Calculated properties

Calculations on NaBa3SbO6 [R-3c] with DFT-HSE06 yield an electronic permittivity of 3.50, a refractive index of 1.87, a birefringence of 0.045, a reflectance below the gap of 0.092 and an electronic polarisability of 19.8 Å³ per formula unit. With DFT-r2SCAN, we obtain for tetragonal Cu2SrBaS2F2 [P4mm, #99] a strongest Raman line of 94 cm-1, a strongest Raman line percent of area of 37, a strongest Raman line efficiency of 650 ×10⁻⁹ per cm per sr, a total Raman efficiency of 1700 ×10⁻⁹ per cm per sr and a mean electronic permittivity of 5.01.